LAK on r2SCAN geometries predicts that a Ga atom (neighbours O at 1.79, 1.81, 1.86 and 1.92 Å; nearest metal Zn at 2.86 Å; 4.04 Å from the defect) at an O vacancy (charge +1; the missing O was bonded to 1 Ga and 3 Zn; nearest metals Ga at 1.8 Å, Zn at 1.9 Å, Zn at 2.1 Å, Zn at 2.6 Å and Zn at 3.3 Å) in a-In–Ga–Zn–O with cation ratio In:Ga:Zn = 1:3:6 (remark: a learned potential made the glass; this form is never the stable one in HSE06) has a s-projected atomic spin population (PAW sphere) of 0.001 electrons, an on-site p spin magnetisation within the PAW radius of 0.001 electrons and a d-projected spin population within the atomic PAW sphere of 0.001 electrons.

DFT (r2SCAN) gives an O atom (neighbours Ga at 1.86 Å (which has 4 O), Zn at 1.91 Å (3 O), Ga at 2.05 Å (5 O); 2.7 Å from the defect) at interstitial H (charge 0; as H on metal; nearest metals Zn at 1.6 Å, Ga at 3.5 Å, Ga at 4.1 Å, Ga at 4.2 Å and In at 4.4 Å) in low-density a-InGaZnO4 (ρ = 4.75 g/cm³) (remark: a learned potential made the glass; this form is never the stable one in HSE06) a s-projected atomic spin population (PAW sphere) of 0.006 electrons and an on-site p spin magnetisation within the PAW radius of 0.139 electrons.

HSE06 on r2SCAN geometries predicts that a Zn atom (neighbours O at 1.93, 1.93 and 2.08 Å; nearest metal Ga at 2.81 Å; 2.14 Å from the defect) at an O vacancy holding one H (charge 0; as H on metal; the missing O was bonded to 2 Ga and 1 Zn; nearest metals Ga at 1.6 Å, Zn at 2.1 Å, Ga at 2.3 Å, Ga at 3.1 Å and Zn at 3.1 Å) in amorphous In-Ga-Zn oxide (In:Ga:Zn = 1:2:1) (remark: a learned potential made the glass; this form is never the stable one in HSE06) has a s-projected atomic spin population (PAW sphere) of 0.052 electrons, an on-site p spin magnetisation within the PAW radius of 0.053 electrons and a d-projected spin population within the atomic PAW sphere of 0.010 electrons.

HSE06 on r2SCAN geometries predicts that an O atom (neighbours Ga at 1.86 Å (which has 4 O), Ga at 1.91 Å (4 O), Zn at 1.97 Å (3 O); 2.43 Å from the defect) at an O vacancy (charge +1; the missing O was bonded to 1 Ga and 3 Zn; nearest metals Zn at 1.9 Å, Zn at 1.9 Å, Ga at 2.0 Å, Zn at 2.1 Å and Zn at 3.7 Å) in amorphous Ga-Zn-O with Ga:Zn = 1:1 (remark: a learned potential made the glass; this form is never the stable one in HSE06) has a s-projected atomic spin population (PAW sphere) of 0.010 electrons and an on-site p spin magnetisation within the PAW radius of 0.045 electrons.

LAK on r2SCAN geometries predicts that a Ga atom (neighbours O at 1.86, 1.86, 1.88 and 1.92 Å; nearest metal Ga at 2.81 Å; 2.28 Å from the defect) at an O vacancy (charge +1; the missing O was bonded to 3 Ga; nearest metals Ga at 1.9 Å, Ga at 2.3 Å, Ga at 2.9 Å, Ga at 3.2 Å and Ga at 3.5 Å) in amorphous Ga2O3 (remark: a learned potential made the glass; this form is never the stable one in HSE06) has a s-projected atomic spin population (PAW sphere) of 0.000 electrons, an on-site p spin magnetisation within the PAW radius of 0.000 electrons and a d-projected spin population within the atomic PAW sphere of 0.003 electrons.

LAK on r2SCAN geometries gives an In atom (neighbours O at 2.07, 2.16, 2.19, 2.27 and 2.32 Å; nearest metal Zn at 2.94 Å; 1.99 Å from the defect) at an O vacancy (charge +1; the missing O was bonded to 4 In; nearest metals In at 2.0 Å, In at 2.0 Å, In at 2.3 Å, In at 3.6 Å and In at 3.7 Å) in a-In–Ga–Zn–O with cation ratio In:Ga:Zn = 5:1:3 (remark: a learned potential made the glass; it may ionize in a larger cell; this form is never the stable one in HSE06) a s-projected atomic spin population (PAW sphere) of 0.041 electrons, an on-site p spin magnetisation within the PAW radius of 0.033 electrons and a d-projected spin population within the atomic PAW sphere of 0.006 electrons.

LAK on r2SCAN geometries gives an In atom (neighbours O at 2.14, 2.16, 2.19, 2.22, 2.26 and 2.27 Å; nearest metal In at 3.04 Å; 3.77 Å from the defect) at an O vacancy holding one H (charge 0; as H on metal; the missing O was bonded to 3 In; nearest metals In at 2.0 Å, In at 2.1 Å, In at 2.1 Å, Ga at 3.5 Å and In at 3.8 Å) in amorphous In-Ga-Zn oxide (In:Ga:Zn = 3:1:1) (remark: a learned potential made the glass; it may ionize in a larger cell; this form is never the stable one in HSE06) a s-projected atomic spin population (PAW sphere) of 0.003 electrons, an on-site p spin magnetisation within the PAW radius of 0.001 electrons and a d-projected spin population within the atomic PAW sphere of 0.001 electrons.

DFT (r2SCAN) gives an In atom (neighbours O at 2.09, 2.12, 2.16, 2.22 and 2.58 Å; nearest metal Zn at 3.00 Å; 2.09 Å from the defect) with the most spin in its sphere at an O vacancy (charge +1; the missing O was bonded to 3 In and 1 Zn; nearest metals Zn at 1.8 Å, In at 2.1 Å, In at 2.1 Å, In at 2.9 Å and In at 3.1 Å) in amorphous In-Zn oxide (In:Zn = 1:1) (remark: a learned potential made the glass; it may ionize in a larger cell; this form is never the stable one in HSE06) a s-projected atomic spin population (PAW sphere) of 0.049 electrons, an on-site p spin magnetisation within the PAW radius of 0.038 electrons and a d-projected spin population within the atomic PAW sphere of 0.011 electrons.

LAK on r2SCAN geometries predicts that a Zn atom (neighbours O at 1.95, 1.96 and 1.96 Å; nearest metal Ga at 2.89 Å; 1.72 Å from the defect) at an O vacancy holding one H (charge 0; as H on metal; the missing O was bonded to 3 In and 1 Ga; nearest metals Zn at 1.7 Å, Ga at 1.8 Å, In at 2.5 Å, Zn at 2.9 Å and Zn at 3.5 Å) in a-In–Ga–Zn–O with cation ratio In:Ga:Zn = 3:1:2 (remark: a learned potential made the glass; this form is never the stable one in HSE06) has a s-projected atomic spin population (PAW sphere) of 0.035 electrons, an on-site p spin magnetisation within the PAW radius of 0.042 electrons and a d-projected spin population within the atomic PAW sphere of 0.009 electrons.

LAK on r2SCAN geometries predicts that an In atom (neighbours O at 1.98, 2.07, 2.11 and 2.11 Å; nearest metal Zn at 3.07 Å; 2.64 Å from the defect) at an O vacancy (charge +1; the missing O was bonded to 1 In, 1 Ga and 2 Zn; nearest metals Ga at 1.6 Å, Zn at 1.8 Å, In at 2.6 Å, Zn at 2.8 Å and Ga at 3.4 Å) in a-In–Ga–Zn–O with cation ratio In:Ga:Zn = 1:3:2 (remark: a learned potential made the glass; this form is never the stable one in HSE06) has a s-projected atomic spin population (PAW sphere) of -0.002 electrons, an on-site p spin magnetisation within the PAW radius of -0.003 electrons and a d-projected spin population within the atomic PAW sphere of 0.001 electrons.

DFT (r2SCAN) gives an In atom (neighbours O at 2.12, 2.14, 2.14, 2.14 and 2.18 Å; nearest metal Zn at 3.18 Å; 4.81 Å from the defect) at an O vacancy holding one H (charge 0; as H on metal; the missing O was bonded to 2 In and 1 Zn; nearest metals In at 2.0 Å, In at 2.0 Å, Zn at 3.0 Å, Zn at 3.3 Å and In at 3.7 Å) in amorphous In-Zn-O with In:Zn = 2:1 (remark: a learned potential made the glass; it may ionize in a larger cell; this form is never the stable one in HSE06) a s-projected atomic spin population (PAW sphere) of 0.002 electrons, an on-site p spin magnetisation within the PAW radius of 0.000 electrons and a d-projected spin population within the atomic PAW sphere of 0.001 electrons.

DFT (r2SCAN) predicts that an In atom (neighbours O at 2.12, 2.12, 2.34 and 2.35 Å; H at 2.42 Å; nearest metal Zn at 2.84 Å; 1.94 Å from the defect) with the most spin in its sphere at an O vacancy holding one H (charge 0; as H on metal; the missing O was bonded to 1 In and 3 Zn; nearest metals Zn at 1.7 Å, In at 1.9 Å, Zn at 2.1 Å, Zn at 2.6 Å and Zn at 3.5 Å) in a-In–Ga–Zn–O with cation ratio In:Ga:Zn = 1:1:2 (remark: a learned potential made the glass; it may ionize in a larger cell; this form is never the stable one in HSE06) has a s-projected atomic spin population (PAW sphere) of 0.177 electrons, an on-site p spin magnetisation within the PAW radius of 0.069 electrons and a d-projected spin population within the atomic PAW sphere of 0.000 electrons.

DFT (r2SCAN) gives an H atom (neighbours Ga at 1.91 Å (which has 4 O), In at 2.43 Å (4 O); nearest O at 2.13 and 2.41 Å) with the most spin in its sphere at interstitial H (charge 0; as H on metal; nearest metals Ga at 1.9 Å, In at 2.4 Å, In at 2.5 Å, In at 2.6 Å and Ga at 2.9 Å) in a-In–Ga–Zn–O with cation ratio In:Ga:Zn = 3:2:1 (remark: a learned potential made the glass; this form is never the stable one in HSE06) a s-projected atomic spin population (PAW sphere) of 0.272 electrons.

DFT (r2SCAN) gives an O atom (neighbours Ga at 1.87 Å (which has 4 O), Zn at 1.97 Å (2 O), Zn at 1.99 Å (4 O), Zn at 2.17 Å (4 O); 2.87 Å from the defect) at an O vacancy (charge +1; the missing O was bonded to 1 Ga and 2 Zn; nearest metals Zn at 1.5 Å, Ga at 2.0 Å, Zn at 2.8 Å, Ga at 3.0 Å and Zn at 3.1 Å) in amorphous Ga-Zn-O with Ga:Zn = 2:1 (remark: a learned potential made the glass; this form is never the stable one in HSE06) a s-projected atomic spin population (PAW sphere) of 0.007 electrons and an on-site p spin magnetisation within the PAW radius of 0.055 electrons.

DFT (r2SCAN) gives an In atom (neighbours O at 2.07, 2.10, 2.10, 2.24 and 2.33 Å; nearest metal Zn at 3.06 Å; 4.61 Å from the defect) at an O vacancy (charge +1; the missing O was bonded to 2 Ga and 1 Zn; nearest metals Ga at 1.6 Å, Zn at 1.8 Å, Ga at 2.0 Å, Ga at 3.3 Å and Ga at 3.4 Å) in a-In–Ga–Zn–O with cation ratio In:Ga:Zn = 1:1:4 (remark: a learned potential made the glass; it may ionize in a larger cell; this form is never the stable one in HSE06) a s-projected atomic spin population (PAW sphere) of 0.011 electrons, an on-site p spin magnetisation within the PAW radius of 0.004 electrons and a d-projected spin population within the atomic PAW sphere of 0.000 electrons.

LAK on r2SCAN geometries predicts that a Zn atom (neighbours O at 1.91, 1.96, 2.01 and 2.17 Å; nearest metal Zn at 2.94 Å; 3.06 Å from the defect) at interstitial H (charge 0; as H on metal; nearest metals Zn at 1.7 Å, Zn at 1.8 Å, Zn at 3.1 Å, Zn at 3.3 Å and Ga at 3.3 Å) in amorphous Ga-Zn-O with Ga:Zn = 1:5 (remark: a learned potential made the glass; the structure isn't a minimum in HSE06; this form is never the stable one in HSE06) has a s-projected atomic spin population (PAW sphere) of -0.001 electrons, an on-site p spin magnetisation within the PAW radius of -0.002 electrons and a d-projected spin population within the atomic PAW sphere of 0.005 electrons.